{"compound": "triclinic KAlS4", "space_group": "P-1", "method": "r2SCAN+rVV10 shifted to the HSE06 gap", "refractive index for 589 nm light polarised at an angle of 47° to the b-axis": 1.94, "refractive index for 589 nm light polarised at an angle of 43° to the b-axis": 2.09, "refractive index at 589 nm for light polarized at 20° to a": 2.36}
{"compound": "orthorhombic ZrAuB", "space_group": "Cmcm", "method": "r2SCAN", "interband contribution to ε2 at 3 eV": 17, "interband contribution to ε2 at 5 eV": 11}
{"compound": "π-YBO3", "method": "r2SCAN", "electron band mass [m_0]": 1.80}
{"compound": "LiGdP2S6", "space_group": "P-1", "method": "r2SCAN", "Gd magnetic moment [μ_B]": 6.98}
{"compound": "trigonal LiTlNpF6", "space_group": "P-31c", "method": "r2SCAN+U", "spin splitting between the valence band edges [eV]": 1.20, "opposite-spin CBM relative to the overall CBM [eV]": 0.25}
{"compound": "monoclinic AlTe", "space_group": "C2/m", "method": "r2SCAN+rVV10", "ΔHf [eV per atom]": -0.44}
{"compound": "orthorhombic ScHfAl2", "space_group": "Cmmm", "method": "r2SCAN", "absorption cross section per unit volume of a small sphere in water from 400 to 700 nm [μm²/μm³]": 17, "absorption cross section per unit volume of a small sphere in water from 700 to 1350 nm [μm²/μm³]": 6.1}
{"compound": "monoclinic MgMnTe4", "space_group": "P2_1/c", "method": "HSE06", "computed lowest direct bandgap [eV]": 1.27, "computed E_gap with SO coupling [eV]": 1.09}
{"compound": "tetragonal Ca2In8Al", "space_group": "P4/mmm", "method": "r2SCAN", "Ca 3d PDOS at EF (states/eV/Ca atom)": 0.33, "In 5s PDOS at EF (states/eV/In atom)": 0.10, "In 5p PDOS at EF (states/eV/In atom)": 0.30, "Al 3p PDOS at EF (states/eV/Al atom)": 0.17}
{"compound": "monoclinic C6H6Br2Cl2CuN4", "space_group": "C2/c", "method": "r2SCAN+rVV10 shifted to the HSE06 gap", "refractive index for 589 nm light polarised at an angle of 5° to the b-axis": 1.81, "refractive index at 10° from [001] at a wavelength of 589 nm": 1.81, "refractive index nearly perpendicular to (100) at a wavelength of 589 nm": 1.99}
{"compound": "monoclinic Sc3ZrRu", "space_group": "C2/m", "method": "r2SCAN", "elastic constant C46 [GPa]": -7.7}
{"compound": "tetragonal Y2Ni3PtSi4", "space_group": "P-4m2", "method": "r2SCAN", "Y 4d PDOS at EF (states/eV/Y atom)": 0.52, "Ni 3d PDOS at EF (states/eV/Ni atom)": 0.39, "Pt 5d PDOS at EF (states/eV/Pt atom)": 0.35, "Si 3p PDOS at EF (states/eV/Si atom)": 0.26}
{"compound": "monoclinic Ca6O5F", "space_group": "C2/m", "method": "r2SCAN", "width of the hyperbolic region [eV]": 0.00, "mean imaginary part of the interband dielectric function from 800 to 2500 nm": 0.36}
{"compound": "monoclinic LaFeGe2O7", "space_group": "P2_1/c", "method": "r2SCAN+U", "B0 [GPa]": 135}
{"compound": "Zn(NO3)2", "space_group": "R3", "method": "r2SCAN+rVV10 shifted to the HSE06 gap", "RI at 589 nm (polarization ⊥ c)": 1.92, "refractive index at 589 nm for light polarized along c": 1.50}
{"compound": "orthorhombic K3PtHS2O6Cl2", "space_group": "Cmc2_1", "method": "r2SCAN", "3p orbital population per S atom (occupied states)": 1.9, "normalized first moment of the occupied S 3p projected density of states about the VBM [eV]": -6.59, "3p orbital population per Cl atom (occupied states)": 5.6, "normalized first moment of the occupied Cl 3p projected density of states about the VBM [eV]": -1.95, "2p orbital population per O atom (occupied states)": 4.9, "normalized first moment of the occupied O 2p projected density of states about the VBM [eV]": -3.06}
{"compound": "hexagonal La3Pt2Ga3", "space_group": "P-62m", "method": "r2SCAN", "4s orbital population per Ga atom (occupied states)": 1.2, "occupied Ga 4s band center relative to the Fermi level [eV]": -5.77, "4p orbital population per Ga atom (occupied states)": 2.0, "occupied Ga 4p band center relative to the Fermi level [eV]": -2.05}
{"compound": "monoclinic SrTi(PO4)2", "space_group": "C2/c", "method": "GW (G0W0 from r2SCAN)", "computed energy gap [eV]": 5.54, "measured": "SrTi(PO4)2 (phase not stated): optical gap 3.6 eV (UV absorption edge, UV-Vis absorption)"}
{"compound": "LaYMn4Si4", "space_group": "P4/mmm", "method": "r2SCAN", "free-carrier plasma frequency [eV]": 1.61, "root mean square (RMS) electron velocity on the Fermi surface [×10⁵ m/s]": 1.77, "ρ0 × λ [×10⁻¹⁶ Ω m²]": 37.7, "smallest principal plasma frequency [eV]": 1.50, "maximum Drude plasma frequency [eV]": 1.66, "product of bulk resistivity and mean free path (ρ0λ) along the optimal axis [×10⁻¹⁶ Ω m²]": 34.4}
{"compound": "tetragonal Au5Al3", "space_group": "P4/mmm", "method": "r2SCAN", "DOS at EF with SOC [per eV per atom]": 0.23}
{"compound": "hexagonal La3NiIn5", "space_group": "P-62m", "method": "r2SCAN", "maximum ρλ over the transport axes [×10⁻¹⁶ Ω m²]": 38.5}
{"compound": "ν-EuBO3", "method": "HSE06", "computed energy gap [eV]": 2.81}
{"compound": "stannite-type Ag2ZnSnS4", "method": "r2SCAN shifted to the HSE06 gap", "static refractive index n(0)": 2.52, "electronic part of the relative permittivity (εel)": 6.35, "index of refraction at 589 nm": 2.70, "birefringence Δn at long wavelengths": 0.082, "birefringence at 589 nm": 0.371, "direct optical absorption onset E_onset at 1 μm⁻¹ [eV]": 1.37}
{"compound": "tetragonal Rh2InGa2", "space_group": "P4/mbm", "method": "r2SCAN", "mean Bader basin volume V_Bader of Rh [Å³]": 17.8, "mean Bader basin volume V_Bader of In [Å³]": 17.4, "mean Bader basin volume V_Bader of Ga [Å³]": 12.6}
{"compound": "tetragonal Au4Zn3Ga", "space_group": "I4/mmm", "method": "r2SCAN", "DOS at EF with SOC [per eV per atom]": 0.22}
{"compound": "C16H26B2N2O8", "space_group": "P1", "method": "r2SCAN+rVV10", "ratio of bulk modulus to shear modulus": 2.07, "longitudinal sound velocity vL [km/s]": 4.31, "transverse acoustic velocity [km/s]": 2.34, "average sound velocity [km/s]": 2.61, "θD [K]": 384, "amorphous limit of the lattice thermal conductivity [W/m-K]": 1.2}
{"compound": "BaTaF7", "space_group": "P21/c", "method": "r2SCAN", "energy above the convex hull [meV atom⁻¹]": 63, "cohesive energy (E_coh) [eV per atom]": 5.58, "density ρ [g/cc]": 4.96, "ΔEf with SOC [eV per atom]": -3.786}
{"compound": "orthorhombic FrAuS2", "space_group": "Cmcm", "method": "r2SCAN+rVV10", "mean Bader basin volume V_Bader of Fr [Å³]": 44.3, "mean Bader basin volume V_Bader of Au [Å³]": 24.6, "mean Bader basin volume V_Bader of S [Å³]": 31.7}
{"compound": "Ba3Zn2Al4", "space_group": "P-6m2", "method": "r2SCAN", "ΔHf [eV per atom]": -0.23}
{"compound": "monoclinic AmMo2O7F", "space_group": "P2/c", "method": "r2SCAN", "mean net atomic charge of Am from Bader analysis [e]": 2.32, "mean net atomic charge of Mo from Bader analysis [e]": 2.79, "mean net atomic charge of O from Bader analysis [e]": -1.02, "mean net atomic charge of F from Bader analysis [e]": -0.75}
{"compound": "Ce3CCl5", "space_group": "C2/c", "method": "HSE06", "size of the largest magnetic moment inside any cerium atomic sphere [μ_B]": 0.94}
{"compound": "orthorhombic CaLa3Sn2", "space_group": "Ibam", "method": "r2SCAN", "rigidity modulus [GPa]": 26.5, "E-modulus [GPa]": 66.4, "Poisson's coefficient ν": 0.25, "density ρ [g/cc]": 5.65, "bulk modulus [GPa]": 44.3, "Ranganathan–Ostoja-Starzewski anisotropy index": 0.40}